Calculated properties

Crystal	Symmetry	Functional	Modulus of rigidity [GPa]	Young's modulus (Y) [GPa]
Lu4Ir7As6	No. 229	r²SCAN	64	171